First-principles data

trigonal La4IrCu2Si3HBr (space group P3m1)
functional: DFT-r2SCAN
bulk modulus B_0: 73 GPa

Ag2W2O7 (space group Fd-3m)
functional: r²SCAN+U
bulk modulus B_0: 185 GPa

Sc2Zr5GeS14 (space group P-1)
functional: DFT-r2SCAN
bulk modulus B_0: 37 GPa

Mg4ZnO5 (space group I4/m)
functional: DFT-r2SCAN
bulk modulus B_0: 172 GPa

Sc8Hf6N9 (space group R-3m)
functional: DFT-r2SCAN
bulk modulus B_0: 172 GPa

NaSr2(SO4)(SeO4)(OH) (space group P3121)
functional: DFT-r2SCAN
bulk modulus B_0: 55 GPa

cubic Y4CoAu3Pb4 (space group P-43m)
functional: DFT-PBEsol
bulk modulus B_0: 82 GPa

Ti6Mo2N7 (space group P4/mmm)
functional: DFT-r2SCAN
bulk modulus B_0: 300 GPa